First-principles data

(100)-oriented Si slab with a 2×1 reconstruction and every dimer atom singly terminated by Cl, one impact of a neutral 25 eV F atom, incidence normal to the surface, impact site 0.1 Å from the uppermost Si atom, passing 0.75 Å from Cl sitting 1.9 Å above the top and 0.10 Å from Si sitting at the top, target at 0 K, depths relative to the host's topmost atom, positive down by r2SCAN molecular dynamics (remark: one trajectory, not a mean) -> E_kin of the slab at 0.6 fs 0.00 eV, E_kin of the slab at 4.5 fs 0.00 eV, E_kin of the slab at 8.4 fs 0.00 eV, E_kin of the slab at 12.4 fs 0.05 eV, E_kin of the slab at 16.3 fs 2.68 eV, E_kin of the slab at 17.1 fs 4.20 eV